{"formula": "aluminum nitride", "case": "freestanding sheet", "xc": "rSCAN", "remark": "doubtful", "lowest optical phonon at the zone centre (negative if imaginary) [cm⁻¹]": 441.9}
{"formula": "orthorhombic tridymite (silica)", "sg": "No. 20", "case": "+0.8% uniaxial strain along [100]", "xc": "r2SCAN", "lowest optical phonon at the zone centre (negative if imaginary) [cm⁻¹]": 49.16}
{"formula": "Ti3PtSi4", "sg": "Pm", "xc": "PET-OMat-S (machine-learned potential)", "lowest optical phonon at the zone centre (negative if imaginary) [cm⁻¹]": 78.47}
{"formula": "AlAs2Ga3P2", "sg": "No. 8", "xc": "PBE", "lowest optical phonon at the zone centre (negative if imaginary) [cm⁻¹]": 65.84}
{"formula": "Mg3SSe2", "sg": "No. 119", "xc": "PBE", "lowest optical phonon at the zone centre (negative if imaginary) [cm⁻¹]": 73.21, "mean electronic relative permittivity": 4.451, "long-wavelength refractive index (mean over directions)": 2.110, "birefringence (extraordinary less ordinary index)": 0.001}
{"formula": "Mg3O8Si2Zn", "sg": "No. 26", "xc": "SevenNet-l3i5 (machine-learned potential)", "lowest optical phonon at the zone centre (negative if imaginary) [cm⁻¹]": 55.98}
{"formula": "Ba4CdHgSn2", "sg": "No. 166", "xc": "PBE", "lowest optical phonon at the zone centre (negative if imaginary) [cm⁻¹]": 31.31}
{"formula": "Mo3O12W", "sg": "No. 6", "case": "+1.2% biaxial strain in the (001) plane", "xc": "rVV10", "lowest optical phonon at the zone centre (negative if imaginary) [cm⁻¹]": 47.66}